Simulation summary

InPd2Ti2Sb in Fdd2, In-site Cd (Cd_In), 1 in 4 | HLE16 (remark: doubtful) | M_tot per cell 0.373 μ_B | largest single-site spin moment (m_max) 0.088 μ_B